With ωB97M-V//ωB97X-D3(BJ), we obtain for gaseous PtOF (name: fluorooxoplatinum) (remark: not checked against measurements; a ground state's spin is unsure; spin-contaminated) a first vertical ionization energy of 11.17 eV.
With CCSD(T)//ωB97X-D3(BJ), we obtain for gaseous AlH(OMe) (name: hydrido(methoxo)aluminium) (remark: not checked against measurements) a first vertical ionization energy of 7.67 eV, an IP_ad of 6.80 eV, a vertical electron affinity of 0.82 eV, an adiabatic electron affinity EA_ad of 1.18 eV and a vertical detachment energy (VDE) of the anion of 1.50 eV.
With PBE0-D3(BJ)//ωB97X-D3(BJ), we obtain for gaseous AlOI (name: iodooxoaluminium) (remark: not checked against measurements) a first vertical ionization energy of 9.65 eV, an IP_ad of 9.41 eV, a vertical electron affinity of 1.05 eV, an adiabatic electron affinity EA_ad of 1.92 eV and a vertical detachment energy (VDE) of the anion of 2.68 eV.
With B2GP-PLYP-D3(BJ)//ωB97X-D3(BJ), we obtain for gaseous SbCl2(OMe) (name: dichloro(methoxo)antimony) (remark: not checked against measurements) a first vertical ionization energy of 10.50 eV, an IP_ad of 9.95 eV, an adiabatic electron affinity EA_ad of 1.43 eV and a vertical detachment energy (VDE) of the anion of 3.17 eV.
With PBE0-D3(BJ)//ωB97X-D3(BJ), we obtain for gaseous HfF (name: hafnium monofluoride) (remark: not checked against measurements) a first vertical ionization energy of 7.22 eV, an IP_ad of 7.12 eV and a vertical electron affinity of 0.23 eV.
Calculations on gaseous IrOCl2 (name: dichlorooxoiridium) with B2GP-PLYP-D3(BJ)//ωB97X-D3(BJ) (remark: not checked against measurements) yield a first vertical ionization energy of 9.49 eV, an IP_ad of 9.45 eV and an adiabatic electron affinity EA_ad of 2.71 eV.
Calculations on gaseous SiBr(NMe2)2 (name: bromobis(dimethylamido)silicon) with PBE0-D3(BJ)//ωB97X-D3(BJ) (remark: not checked against measurements) yield a first vertical ionization energy of 7.14 eV, an IP_ad of 5.87 eV, a vertical electron affinity of 0.70 eV, an adiabatic electron affinity EA_ad of 1.63 eV and a vertical detachment energy (VDE) of the anion of 2.60 eV.
With ωB97M-V//ωB97X-D3(BJ), we obtain for gaseous GeOBr2 (name: dibromooxogermanium) a first vertical ionization energy of 10.45 eV.
Calculations on gaseous RuH3 (name: ruthenium trihydride) with PBE0-D3(BJ)//ωB97X-D3(BJ) (remark: not checked against measurements) yield a first vertical ionization energy of 8.84 eV, an adiabatic ionisation energy to the rearranged cation of 7.73 eV and a vertical electron affinity of 0.83 eV.
Calculations on gaseous TiMeF (name: fluoro(methyl)titanium) with r²SCAN-D4//ωB97X-D3(BJ) (remark: not checked against measurements) yield a first vertical ionization energy of 7.41 eV, an IP_ad of 7.21 eV, a vertical electron affinity of 0.59 eV, an adiabatic electron affinity EA_ad of 0.62 eV and a vertical detachment energy (VDE) of the anion of 0.65 eV.
Calculations on gaseous Cd(OH) (name: hydroxocadmium) with PBE0-D3(BJ)//ωB97X-D3(BJ) (remark: not checked against measurements) yield a first vertical ionization energy of 8.42 eV, an IP_ad of 8.37 eV, a vertical electron affinity of 1.54 eV, an adiabatic electron affinity EA_ad of 1.66 eV and a vertical detachment energy (VDE) of the anion of 1.77 eV.
With PBE0-D3(BJ)//ωB97X-D3(BJ), we obtain for gaseous Ir(OAc) (name: (acetato)iridium) (remark: not checked against measurements; a ground state's spin is unsure; not a one-electron transition, so may not be a spectrum's first strong band) a first vertical ionization energy of 8.06 eV.
With PBE0-D3(BJ)//ωB97X-D3(BJ), we obtain for gaseous IrCp(NH3) (name: ammine(cyclopentadienyl)iridium) (remark: not checked against measurements) a first vertical ionization energy of 5.73 eV, an IP_ad of 5.62 eV, an adiabatic electron affinity EA_ad (anion undergoes rearrangement) of 0.23 eV and a vertical photodetachment energy of the anion in its rearranged form of 0.71 eV.
Calculations on gaseous SnCp(OH) (name: (cyclopentadienyl)(hydroxo)tin) with r²SCAN-D4//ωB97X-D3(BJ) (remark: not checked against measurements) yield a first vertical ionization energy of 8.42 eV, an IP_ad of 7.99 eV, a vertical electron affinity of 0.11 eV, an adiabatic electron affinity EA_ad (anion undergoes rearrangement) of 0.59 eV and a vertical photodetachment energy of the anion in its rearranged form of 1.29 eV.
Calculations on gaseous OsBr4 (name: osmium tetrabromide) with B2GP-PLYP-D3(BJ)//ωB97X-D3(BJ) (remark: not checked against measurements; a ground state's spin is unsure) yield a first vertical ionization energy of 8.44 eV, an IP_ad of 8.46 eV and an adiabatic electron affinity EA_ad of 3.35 eV.
Calculations on gaseous ZnPh (name: phenylzinc) with r²SCAN-D4//ωB97X-D3(BJ) (remark: not checked against measurements) yield a first vertical ionization energy of 7.32 eV, an IP_ad of 7.18 eV, a vertical electron affinity of 0.95 eV, an adiabatic electron affinity EA_ad of 1.07 eV and a vertical detachment energy (VDE) of the anion of 1.23 eV.
With ωB97M-V//ωB97X-D3(BJ), we obtain for gaseous InH(OH) (name: hydrido(hydroxo)indium) (remark: not checked against measurements) a first vertical ionization energy of 8.08 eV, an IP_ad of 7.08 eV, a vertical electron affinity of 1.31 eV, an adiabatic electron affinity EA_ad of 1.73 eV and a vertical detachment energy (VDE) of the anion of 2.13 eV.
With ωB97M-V//ωB97X-D3(BJ), we obtain for gaseous P(NH2)2 (name: diamidophosphorus) (remark: not checked against measurements) a first vertical ionization energy of 6.68 eV, an IP_ad of 5.92 eV, an adiabatic electron affinity EA_ad of 0.32 eV and a vertical detachment energy (VDE) of the anion of 0.76 eV.
With r²SCAN-D4//ωB97X-D3(BJ), we obtain for gaseous AlMe2Br (name: bromodimethylaluminium) (remark: this method's mean absolute error is over its lab check's limit) a first vertical ionization energy of 9.45 eV.
With ωB97M-V//ωB97X-D3(BJ), we obtain for gaseous IrCp(NMe3) (name: (cyclopentadienyl)(trimethylamine)iridium) (remark: not checked against measurements) a first vertical ionization energy of 5.60 eV, an adiabatic ionisation energy to the rearranged cation of 5.28 eV, an adiabatic electron affinity EA_ad (anion undergoes rearrangement) of 0.10 eV and a vertical photodetachment energy of the anion in its rearranged form of 0.67 eV.
With PBE0-D3(BJ)//ωB97X-D3(BJ), we obtain for gaseous GaMe(Me-amd) (name: (N,N'-dimethylacetamidinato)(methyl)gallium) (remark: not checked against measurements) a first vertical ionization energy of 6.34 eV, an IP_ad of 5.13 eV, a vertical electron affinity of 0.20 eV, an adiabatic electron affinity EA_ad of 0.73 eV and a vertical detachment energy (VDE) of the anion of 1.20 eV.
Calculations on gaseous IF3 (name: iodine trifluoride) with ωB97M-V//ωB97X-D3(BJ) (remark: not checked against measurements) yield a first vertical ionization energy of 11.28 eV, an IP_ad of 11.10 eV, a vertical electron affinity of 1.34 eV, an adiabatic electron affinity EA_ad of 2.69 eV and a vertical detachment energy (VDE) of the anion of 4.05 eV.
With CCSD(T)//ωB97X-D3(BJ), we obtain for gaseous WO2Me (name: methyldioxotungsten) (remark: not checked against measurements) a first vertical ionization energy of 8.98 eV, an IP_ad of 8.51 eV, a vertical electron affinity of 1.74 eV, an adiabatic electron affinity EA_ad of 2.00 eV and a vertical detachment energy (VDE) of the anion of 2.20 eV.
Calculations on gaseous SiHFBr (name: bromofluorosilyl radical) with r²SCAN-D4//ωB97X-D3(BJ) (remark: not checked against measurements) yield a first vertical ionization energy of 9.13 eV, a vertical electron affinity of 1.19 eV, an adiabatic electron affinity EA_ad of 2.00 eV and a vertical detachment energy (VDE) of the anion of 2.64 eV.